Simulation summary

Crystal	Space group	Case	Method	Remark	Result
Si(100)-(2×1), with one Cl on each dimer atom	-	surface Si atom (bonded to 3 Si, and to C of the adsorbate; 1.9 Å below the adsorbate-free surface's top heavy atom) beside reacted AlEt3 (split into C4H10AlCl (with Cl from the slab, with no bond to the surface) and C2H5 (on Si)), coverage 0.85 per nm²	r2SCAN on r2SCAN+rVV10 geometries	other products may be lower	Bader atomic charge q(Si) in the electronic ground state 0.92 e; atoms-in-molecules (AIM) charge on Si with the core vacancy present and its charge counted -0.68 e
quartz (silica)	P3221	complex formed by silicon-site arsenic and silicon-site aluminum, in the q = 0 charge state	r²SCAN	-	Bader charge on a single Si atom at 4.1 Å from the defect centre 3.23 e; Bader charge on a single Si atom at 4.5 Å from the defect centre 3.23 e